Calculated properties

HSE06 gives rhombohedral Ag₆TeS₆ (R-3m) a calculated band gap of 0.00 eV.